Computed values

solid Lu(C10H10F7O2)3(bipy) (C10H10F7O2 has SMILES CC(C)(C)C(=O)C=C([O-])C(F)(F)C(F)(F)C(F)(F)F), molecular crystal, sp. gr. P21/c, Z(primitive) = 4, assumed isotypic with the Dy analogue
functional: rev-vdW-DF2
d$_{avg}$(Lu–O): 2.264 Å
d$_{avg}$(Lu–N): 2.478 Å
shortest intermolecular F···C distance: 3.00 Å
closest approach of hydrogen atoms in different molecules: 2.18 Å
shortest intermolecular F···H distance: 2.51 Å